Formula & Symmetry & Case & Functional & Remark & Result \\
\hline
RuPd2NiGe2 & P-4m2 & - & HSE & - & atomic volume 14.3 A^3/atom \\
Pd$_2$CuSn$_4$ & R$\bar{3}$m & shear strain of +5.4% between the [0001] and [1$\bar{1}$00] directions & WC & - & density of states within about 0.2 eV of the Fermi energy 0.379 states/eV per atom; E$_{strain}$ 7.408 meV/atom; σ$_{shear}$ 2.095 GPa \\
HfTa$_2$ & P6/mmm & - & HSE & - & density of states within about 0.2 eV of the Fermi energy 0.662 states/eV per atom; average electron speed at the Fermi level 4.891 10⁵ m/s \\
CuSnAs$_2$ & I$\bar{4}$2d & - & revTPSS & - & density of states within about 0.2 eV of the Fermi energy 0.504 states/eV per atom \\
Sr$_3$BaS$_4$ & P4/mmm & - & MVS & - & hole eff. mass (directional harmonic avg.) 0.607 m_0 \\
silicon(IV) chloride (SiCl$_4$) & C2/c & 3 GPa & r2SCAN+D3(BJ) & without LO-TO splitting & highest optical phonon frequency at Γ 637 cm⁻¹ \\
Y$_2$CuGe & Amm2 & - & r²SCAN & - & atomic volume 22.6 A^3/atom \\
Cd$_4$MgSe$_2$Te$_3$ & R3m & - & PET-MAD-S 1.6+D3(BJ) (machine-learned potential) & - & atomic volume 31.7 A^3/atom \\
Sr$_2$CN$_2$Cl$_2$ & C2/m & - & PET-OMAD-S (machine-learned potential) & - & formation energy -1.66 eV per atom \\
Sc$_2$InAlN$_4$ & R$\bar{3}$m & -1% [0001] uniaxial strain & HSE & - & calculated band gap 2.57 eV \\
Hf$_3$Al$_2$B$_4$ & R32 & +1.6% [1$\bar{1}$00] uniaxial strain & GGA-PBEsol & - & density of states within about 0.2 eV of the Fermi energy 0.125 states/eV per atom; E$_{strain}$ 2.764 meV/atom; longitudinal stress in uniaxial tension (+) or compression (−) 4.510 GPa \\
HfTi$_2$N$_2$ & Immm & 10 GPa & r²SCAN & - & unit-cell edge length a 3.071 Å; b-axis lattice constant 4.061 Å; c 9.444 Å; ρ$_{calc}$ 8.521 g/cc; average nearest-neighbor distance ⟨d$_{NN}$⟩ 2.070 Å; shortest Ti nearest-neighbour distance 2.039 Å \\
Mg$_2$CdZnO$_4$ & Cm & - & GGA-PBEsol & - & bulk modulus B 118 GPa \\
Sn$_3$SSe$_2$ & C2/c & - & GGA-PBEsol & - & ρ$_{calc}$ 5.950 g/cc; average nearest-neighbor distance ⟨d$_{NN}$⟩ 2.901 Å; unit-cell edge length a 7.191 Å; b-axis lattice constant 12.49 Å; c 7.204 Å; conventional unit cell angle β 109.6 degrees \\
InAlN$_2$ & P3m1 & 2.5 GPa & HSE & - & atomic volume 12.7 A^3/atom \\
BaRhSiGe$_2$ & Fmm2 & - & r²SCAN & - & density of states within about 0.4 eV of the Fermi energy 0.410 states/eV per atom; ω$_{max}$(Γ) of the simulation cell 264.7 cm⁻¹; alloy formation enthalpy from the I4mm parent compounds BaRhGe$_3$ and BaRhSi$_3$ 16.19 meV/atom \\
BeHgS$_2$ & P$\bar{4}$m2 & - & vdW-DF3-opt2 & - & hole eff. mass (directional harmonic avg.) 0.299 m_0; G$_H$ 29.13 GPa; polycrystalline Young's modulus (Hill) 77.19 GPa; stiffness matrix element C11 115.5 GPa; stiffness matrix element C12 35.50 GPa \\
Al$_2$B$_3$N$_5$ & R3m & 10 GPa & LAK & - & atomic volume 7.5 A^3/atom \\
Ba$_2$ZrTiO$_6$ & Fm$\bar{3}$m & +1.5% [111] uniaxial strain, lateral dimensions fixed & rigid-ion Morse (force field) & - & E$_{strain}$ 2.905 meV/atom; longitudinal stress in uniaxial tension (+) or compression (−) 4.474 GPa \\
GaAl3BAs5 & R3m & +1.5% biaxial strain in the (0001) plane & r²SCAN & - & frequency of the lowest Γ-point optical mode (negative values denote imaginary frequencies) 51.20 cm⁻¹ \\
RuRh3Sn8 & P422 & - & GGA-PBEsol & - & atomic volume 19.3 A^3/atom \\
Mo3SSe4Te & Cm & -3.6% biaxial strain in the (100) plane & GFN1-xTB (tight binding) & doubtful: it relaxed to a cell whose proportions differ from the given one's by over 8% & E$_{strain}$ 20.43 meV/atom; average in-plane stress (tensile positive) -5.166 GPa \\
Mg2Ga3AlO8 & R3m & -2.25% biaxial strain in the (0001) plane & r²SCAN & - & frequency of the lowest Γ-point optical mode (negative values denote imaginary frequencies) 125.0 cm⁻¹; lattice thermal conductivity (κ$_{xx}$ + κ$_{yy}$ + κ$_{zz}$)/3 at 300 K 23.34 W/(m·K); phonon thermal conductivity perpendicular to the c-axis at 300 K 23.52 W/(m·K); c-axis κ$_{lat}$ at 300 K 22.98 W/(m·K); isotopically pure lattice thermal conductivity κ$_{pure}$ at 300 K, averaged over x, y and z 23.59 W/(m·K) \\
Ge$_2$BiAsTe$_5$ & Cm & - & r²SCAN & - & average As-site bond length (6 nearest neighbors) 3.062 Å \\
MgHfIrAl & F$\bar{4}$3m & at the lattice parameters of MgHfIrGa & SCAN & - & density of states within about 0.2 eV of the Fermi energy 0.180 states/eV per atom; average electron speed at the Fermi level 3.177 10⁵ m/s \\
TiWNiAl & F$\bar{4}$3m & - & GGA-PBEsol & doubtful & bulk resistivity at room temperature 73.8 μΩ-cm \\
BaAlIn$_3$ & I4mm & at the lattice parameters of BaMgIn$_3$ & GGA-PBEsol & - & 300 K lattice-scattering resistivity in the basal plane 19.47 μΩ-cm; c-axis resistivity due to electron-phonon scattering at 300 K 43.00 μΩ-cm; e-ph coupling constant 0.352; 300 K electron mean free path 10.31 nm \\
Sc$_3$Pb & Pm$\bar{3}$m & - & revTPSS & - & atomic volume 23.1 A^3/atom \\
SrGaP & P4/nmm & - & r²SCAN & without LO-TO splitting & highest optical phonon frequency at Γ 391 cm⁻¹ \\
In$_3$Al$_2$P$_2$As$_3$ & Imm2 & - & optB88-vdW & - & m$_e$* 0.04 m_0 \\
Al$_3$Ga$_2$NPAs$_3$ & Cm & - & HSE & - & calculated band gap 1.11 eV \\
MgTiPdIn & P4mm & - & r²SCAN & doubtful & average electron speed at the Fermi level 3.205 10⁵ m/s \\